Within ωB97M-V//ωB97X-D3(BJ), SeH(SiH₃)⁺ → SiH₃⁺ + SeH (gas phase) (remark: not checked against measurements) is found to have a dissociation energy at 0 K of 2.07 eV. the unimolecular decomposition XeF₄⁻ → F⁻ + XeF₃ in vacuum was studied in ωB97M-V//ωB97X-D3(BJ) (remark: not checked against measurements; unsure, as CCSD(T) disagrees), where its dissociation energy at 0 K equals 2.19 eV. Within ωB97M-V//ωB97X-D3(BJ), the gas-phase dissociation GeMe(NH2)⁻ → Ge(NH2) + CH3⁻ (remark: not checked against measurements; more diffuse functions might bind the anion more; the ion is at best metastable) is found to have a dissociation energy at 0 K of 2.60 eV. Within ωB97M-V//ωB97X-D3(BJ), the gas-phase dissociation CF2ClI⁺ → CF2Cl + I⁺ (remark: not checked against measurements) is found to have a dissociation energy at 0 K of 2.34 eV. TaI₂⁻ formation by gas-phase elimination of atomic I from TaI₃⁻ was studied in ωB97M-V//ωB97X-D3(BJ) (remark: not checked against measurements; includes a large, rough spin-orbit shift; a ground state's spin is unsure), where its dissociation energy at 0 K equals 3.29 eV. Within ωB97M-V//ωB97X-D3(BJ), the gas-phase dissociation ZnCl(OAc)⁻ → Zn(OAc)⁻ (rearranged) + Cl (remark: not checked against measurements) is found to have a dissociation energy at 0 K of 3.47 eV. the unimolecular decomposition PO₂I⁻ → O⁻ + POI in vacuum was studied in ωB97M-V//ωB97X-D3(BJ) (remark: not checked against measurements), where its dissociation energy at 0 K equals 5.86 eV. Within ωB97M-V//ωB97X-D3(BJ), the gas-phase dissociation Mg(NMe2)(OH)⁺ → Mg(NMe2) + OH⁺ (remark: not checked against measurements; a structure keeps a stray imaginary mode) is found to have a dissociation energy at 0 K of 10.35 eV. the gas-phase dissociation Hthd⁻ → (CH3)2CC(OH)CHC(O)C(CH3)3 + CH3⁻ (parent molecule: 2,2,6,6-tetramethyl-3,5-heptanedione (enol)) was studied in ωB97M-V//ωB97X-D3(BJ) (remark: not checked against measurements; more diffuse functions might bind the anion more; the ion is at best metastable; a dipole-bound anion wouldn't show in this basis), where its dissociation energy at 0 K equals 3.11 eV. the gas-phase dissociation Ge(OH)(hfac)⁺ → Ge(hfac)⁺ + OH (hfac: hexafluoroacetylacetonato) was studied in ωB97M-V//ωB97X-D3(BJ) (remark: not checked against measurements), where its dissociation energy at 0 K equals 1.73 eV. Within ωB97M-V//ωB97X-D3(BJ), the SbBr₂⁺ + Br dissociation pathway of isolated SbBr₃⁺ (remark: not checked against measurements) is found to have a dissociation energy at 0 K of 1.07 eV. the gas-phase dissociation SnCl3(OEt)⁻ → SnCl2(OEt) + Cl⁻ was studied in ωB97M-V//ωB97X-D3(BJ) (remark: not checked against measurements), where its dissociation energy at 0 K equals 2.22 eV. Within ωB97M-V//ωB97X-D3(BJ), the gas-phase dissociation Ru(Me-amd)2⁻ → Ru(Me-amd)⁻ + Me-amd (Me-amd: N,N'-dimethylacetamidinato) (remark: not checked against measurements; the double hybrid and the other functionals disagree; more diffuse functions might bind the anion more) is found to have a dissociation energy at 0 K of 4.16 eV. the gas-phase dissociation MoCpH(CO)3⁻ (rearranged) → MoCp(CO)3 + H⁻ was studied in ωB97M-V//ωB97X-D3(BJ) (remark: not checked against measurements; far from the other functionals), where its dissociation energy at 0 K equals 2.22 eV. the gas-phase dissociation SnMe(NH2)⁻ → Sn(NH2) + CH3⁻ was studied in ωB97M-V//ωB97X-D3(BJ) (remark: not checked against measurements), where its dissociation energy at 0 K equals 2.74 eV. Within ωB97M-V//ωB97X-D3(BJ), the unimolecular decomposition WSF₃⁻ → F⁻ + WSF₂ in vacuum (remark: not checked against measurements) is found to have a dissociation energy at 0 K of 3.88 eV. the gas-phase dissociation BH(OtBu)⁺ → BH + OtBu⁺ (rearranged) was studied in ωB97M-V//ωB97X-D3(BJ) (remark: not checked against measurements), where its dissociation energy at 0 K equals 5.28 eV. Within ωB97M-V//ωB97X-D3(BJ), the gas-phase dissociation TiCp(NH2)⁻ → TiCp⁻ + NH2 (remark: not checked against measurements; a ground state's spin is unsure; spin-contaminated; more diffuse functions might bind the anion more; the ion is at best metastable) is found to have a dissociation energy at 0 K of 3.74 eV. Within ωB97M-V//ωB97X-D3(BJ), the gas-phase unimolecular decomposition of the B(SiCl₃)Cl₂ cation to the BCl₂ cation and neutral SiCl₃ (remark: not checked against measurements) is found to have a dissociation energy at 0 K of 1.10 eV. BaI⁻ → I⁻ + Ba (gas phase) was studied in ωB97M-V//ωB97X-D3(BJ) (remark: not checked against measurements), where its dissociation energy at 0 K equals 1.27 eV. Within ωB97M-V//ωB97X-D3(BJ), the gas-phase dissociation Si(iPr)Cl3⁺ → Si(iPr)Cl2⁺ + Cl (remark: not checked against measurements) is found to have a dissociation energy at 0 K of 2.14 eV. the gas-phase dissociation MoCl2(NCMe)2⁻ → MoCl(NCMe)2 + Cl⁻ (NCMe: acetonitrile) was studied in ωB97M-V//ωB97X-D3(BJ) (remark: not checked against measurements; far from the other functionals; a ground state's spin is unsure; the ion is at best metastable), where its dissociation energy at 0 K equals 1.19 eV. Within ωB97M-V//ωB97X-D3(BJ), the GeH₂(NCO)⁺ + H dissociation pathway of isolated GeH₃(NCO)⁺ (remark: not checked against measurements) is found to have a dissociation energy at 0 K of 0.87 eV. the gas-phase dissociation SnF4(NMe3)⁺ (in loosely held pieces) → SnF3(NMe3) + F⁺ was studied in ωB97M-V//ωB97X-D3(BJ) (remark: not checked against measurements), where its dissociation energy at 0 K equals 13.24 eV. the unimolecular decomposition HfClBr₃⁻ → Br⁻ + HfClBr₂ in vacuum was studied in ωB97M-V//ωB97X-D3(BJ) (remark: not checked against measurements), where its dissociation energy at 0 K equals 2.54 eV. the unimolecular decomposition CHFBr⁻ → F⁻ + CHBr in vacuum was studied in ωB97M-V//ωB97X-D3(BJ) (remark: not checked against measurements; a ground state's spin is unsure), where its dissociation energy at 0 K equals 2.87 eV. the gas-phase dissociation ZnEt(iPr)⁻ → Zn(iPr) + C2H5⁻ was studied in ωB97M-V//ωB97X-D3(BJ) (remark: not checked against measurements; more diffuse functions might bind the anion more; the ion is at best metastable), where its dissociation energy at 0 K equals 2.55 eV. Within ωB97M-V//ωB97X-D3(BJ), the unimolecular decomposition MnOF⁻ → O⁻ + MnF in vacuum (remark: not checked against measurements) is found to have a dissociation energy at 0 K of 4.83 eV. Within ωB97M-V//ωB97X-D3(BJ), the gas-phase dissociation ScMe⁺ → Sc⁺ + CH3 (remark: not checked against measurements) is found to have a dissociation energy at 0 K of 2.61 eV. the gas-phase dissociation Sn(dmamp)2⁻ (rearranged) → Sn(dmamp)⁻ (rearranged) + dmamp (dmamp: 1-dimethylamino-2-methyl-2-propoxo) was studied in ωB97M-V//ωB97X-D3(BJ) (remark: not checked against measurements; the ion is at best metastable), where its dissociation energy at 0 K equals 3.46 eV. Within ωB97M-V//ωB97X-D3(BJ), the gas-phase dissociation SeH(vinyl)⁺ → Se(vinyl) + H⁺ (remark: not checked against measurements) is found to have a dissociation energy at 0 K of 7.98 eV. Within ωB97M-V//ωB97X-D3(BJ), the gas-phase dissociation SiH3(NEt2)⁺ → SiH3⁺ + NEt2 (remark: not checked against measurements) is found to have a dissociation energy at 0 K of 3.90 eV.